First-principles data

Within r2SCAN on HSE06 geometries, a vacancy of C next to a vacancy of C in 4H-SiC [P63mc] (4H polytype, charge +1, spin 1/2, on the hexagonal site of C and the quasi-cubic site of C, about Cs symmetry, nucleus: C with 4 Si at 1.87 to 2.03 Å, 3.43 Å from the atom with the most spin, mean of 2 alike) (remark: in a test radical the isotropic part was over 25% off the all-electron value) is found to have an isotropic ¹³C hyperfine coupling a of 37.2 MHz and an axial ¹³C hyperfine coupling b (A∥ = a + 2b) of 4.59 MHz. C on O's site next to C on Si's site in α-quartz SiO2 [P3221] (charge +1, spin 1/2, about C1 symmetry, nucleus: C with 2 O at 1.28 Å and 1 C at 1.45 Å, part of the defect, 1.45 Å from the atom with the most spin) was studied in r2SCAN on HSE06 geometries (remark: in a test radical the isotropic part was over 25% off the all-electron value), where its isotropic ¹³C hyperfine coupling a equals -3.86 MHz and its axial ¹³C hyperfine coupling b (A∥ = a + 2b) equals 10.3 MHz. F_C in diamond (carbon) (charge +2, spin 1/2, about C3v symmetry, nucleus: C with 4 C at 1.53 to 1.55 Å, 2.53 Å from the atom with the most spin, mean of 3 alike, the higher in isotropic coupling's size of 2 such) was studied in r2SCAN on HSE06 geometries (remark: in a test radical the isotropic part was over 25% off the all-electron value), where its isotropic ¹³C hyperfine coupling a equals 11.8 MHz and its axial ¹³C hyperfine coupling b (A∥ = a + 2b) equals 1.05 MHz. The B_Si-C_Si associate in beta-silicon nitride (charge +1, spin 1, about Cs symmetry, nucleus: C with 3 N at 1.37 to 1.39 Å, part of the defect, 2.85 Å from the atom with the most spin) was studied in r2SCAN on HSE06 geometries (remark: in a test radical the isotropic part was over 25% off the all-electron value), where its isotropic ¹³C hyperfine coupling a equals 0.55 MHz and its axial ¹³C hyperfine coupling b (A∥ = a + 2b) equals 0.61 MHz. The C_O-C_O associate in monoclinic hafnia (charge +1, spin 1/2, on the O site with 3 Hf at a mean 2.08 Å and the O site with 3 Hf at a mean 2.08 Å, about C1 symmetry, nucleus: C with 1 C at 1.30 Å and 3 Hf at 2.22 to 2.67 Å, part of the defect, 1.3 Å from the atom with the most spin) was studied in PBEsol on HSE06 geometries, where its isotropic ¹³C hyperfine coupling a equals 9.54 MHz, its axial ¹³C hyperfine coupling b (A∥ = a + 2b) equals 21.6 MHz and its net spin on the atom (in its Voronoi cell) equals 0.243 electrons. The C_O-H_i associate in ordered Hf0.5Zr0.5O2 [Pc] (polar orthorhombic phase, Hf and Zr in alternate (001) planes, charge 0, spin 1/2, on the O site with 2 Hf and 1 Zr at a mean 2.11 Å, about C1 symmetry, nucleus: C with 1 H at 1.10 Å, 2 Hf at 2.15 to 2.29 Å and 1 Zr at 2.30 Å, part of the defect and with the most spin) was studied in r2SCAN on HSE06 geometries (remark: this charge is never the stable one; in a test radical the isotropic part was over 25% off the all-electron value), where its isotropic ¹³C hyperfine coupling a equals 93.3 MHz and its axial ¹³C hyperfine coupling b (A∥ = a + 2b) equals 63.6 MHz. Within HSE06, C on La's site in hexagonal La2O3 [P-3m1] (charge +3, spin 1, about C1 symmetry, nucleus: C with 3 O at 1.28 to 1.31 Å and 2 La at 3.10 to 3.21 Å, part of the defect, 3.82 Å from the atom with the most spin) (remark: a lower, rearranged state exists; not fully relaxed) is found to have an isotropic ¹³C hyperfine coupling a of -1.73 MHz, an axial ¹³C hyperfine coupling b (A∥ = a + 2b) of 0.33 MHz, a net spin on the atom (in its Voronoi cell) of -0.002 electrons and a net p spin on the atom (in its PAW sphere) of -0.002 electrons.